Q: What does r²SCAN+rVV10 give for CeScSb (I4/mmm)?
A: The density ρ is 6.09 g/cm3, the energy above the convex hull of competing phases is -28 meV atom⁻¹, the atomisation energy per atom is 4.75 eV atom⁻¹ and the Fermi-level density of states is 0.66 per eV per atom.

Task: estimate the r2SCAN result for Ti₆CN₂ (No. 12).
Answer: K0 169 GPa

Task: estimate the r2SCAN result for the La₃Ru₂Sn₃(010) surface (No. 63).
Answer: specific surface energy 0.57 J/m²

Task: estimate the r2SCAN result for the AgHg₂BS₄(110) surface (No. 121).
Answer: specific surface energy 0.28 J/m²